Simulation summary

Compound & Space group & Case & Method & Remark & Result & expt. \\
\hline
monoclinic Zr2WSe3Te3 & Cm & at a pressure of 4 GPa & HISS & - & calculated bandgap 0.00 eV & - \\
cubic Sn7Ir3 & Im-3m & - & r2SCAN & - & unit cell dimension a 9.437 angstrom; volumetric mass density 11.13 g/cm³; mean NN distance 2.771 angstrom & a = 9.36 Å (cubic, X-ray diffraction) \\
hexagonal Al3RuHf2 & P63/mmc & +2.4% [11-20] uniaxial strain & r2SCAN & - & unit cell dimension a 5.238 angstrom; length of lattice vector c 8.402 angstrom; volumetric mass density 8.834 g/cm³; mean NN distance 2.716 angstrom; shortest bond length from Ru to its first coordination sphere 2.585 angstrom; longest Ru–neighbour distance in the first coordination sphere 2.601 angstrom & - \\
monoclinic Co7Ta2 & C2/m & - & r2SCAN & - & volumetric mass density 11.82 g/cm³ & - \\
orthorhombic Al3Ga5NSb7 & Pmm2 & - & HSE06 & doubtful: it includes the strain energy of another functional's geometry & E_f -0.14 eV atom⁻¹ & - \\
monoclinic NiCo2Ru & Cm & under biaxial strain of +4.5% in the (010) plane & PBEsol & - & magnetization M 0.97 μ_B/atom & - \\
trigonal GaTaHfC & P-3m1 & - & PBEsol & - & mean atomic volume 14.9 Å^3/atom & - \\
CdHg3S3Te & R3m & - & Stillinger-Weber (force field) & - & bulk modulus K 59 GPa & - \\
tetragonal CoIrMo4Si2 & P-4m2 & - & PBEsol & - & polycrystalline transverse sound velocity 2.446 km/s; elastic Debye temperature θD 344.1 K & - \\
tetragonal In4RhLaSi2 & P4/mmm & - & HSE06 & - & calculated bandgap 0.00 eV & - \\
tetragonal TaGeAs & P4/nmm & - & r2SCAN & - & volumetric mass density 10.73 g/cm³; mean NN distance 2.667 angstrom; unit cell dimension a 3.588 angstrom; length of lattice vector c 7.894 angstrom; mean bond length between the As site and its 9 nearest neighbours 2.885 angstrom & - \\
cubic Ni7Si & Fm-3m & - & TM & - & magnetization M 0.37 μ_B/atom & - \\
NiAg2CuAl4 & P3m1 & - & r²SCAN-L & - & near-Fermi-level density of states (DOS, window half-width ≈ 0.2 eV) 0.200 states/eV per atom & - \\
tetragonal TaBa2O4 & I4/mmm & uniaxial strain ∥ [001]: +1.6%, transverse dimensions constant & MACE-MPA-0 (machine-learned potential) & - & E_strain 1.129 meV atom⁻¹; axial stress under uniaxial loading (tensile positive) 1.179 GPa & - \\
monoclinic HfAg3F7 & Cm & uniaxial strain ∥ [100]: +2.4%, transverse dimensions constant & r2SCAN & - & E_strain 1.414 meV atom⁻¹; axial stress under uniaxial loading (tensile positive) 1.901 GPa & - \\
hexagonal Ta7YO19 & P-6c2 & under biaxial strain of +1% in the (0001) plane & r2SCAN & - & out-of-plane strain ε⊥ for the (0001) orientation -0.543 % & - \\
Be4RuGe & F-43m & - & optPBE-vdW & without LO-TO splitting & ω_max(Γ) 744 cm^-1 & - \\
monoclinic B2S2O9 & C2 & under biaxial strain of +0.5% in the (001) plane & LDA & doubtful & orientationally averaged effective hole mass (harmonic average) 3.008 m₀ & - \\
trigonal Fe2MgSr3O9 & P-3m1 & -4.5% biaxial strain parallel to (0001), zero out-of-plane strain & PBEsol+U & - & largest local spin magnetic moment μ_spin 2.889 μ_B & - \\
trigonal Al2NbZr3C2 & P-3m1 & ordered P-3m1 structure with 17% unlike-atom pairs & WC & doubtful: it includes the strain energy of another functional's geometry & total energy with respect to the P3m1-ordered phase 0.111 meV atom⁻¹ & - \\
triclinic Cu2AgCo9 & P-1 & under biaxial strain of -1.5% in the (001) plane & HSE06 & - & calculated bandgap 0.00 eV & - \\
xenotime-type ScPO4 & - & uniaxial strain ∥ [100]: +2.4%, transverse dimensions constant & r2SCAN & doubtful & conduction-band effective mass 4.39 m₀ & - \\
tetragonal PtCo3Ni3Mn & P4mm & - & TM & - & magnetization M 1.34 μ_B/atom & - \\
trigonal Hg2RbCsSbP & P-3m1 & - & PET-OMat-S (machine-learned potential) & - & elastic stiffness constant C44 8.80 GPa; ν (Hill average) 0.251; longitudinal wave velocity of the polycrystalline aggregate 2.621 km/s; polycrystalline transverse sound velocity 1.512 km/s; elastic Debye temperature θD 150.2 K & - \\